DFT-PBEsol gives Mg2SnGeAs4 in I-4, no. 82 a bulk modulus of 54 GPa.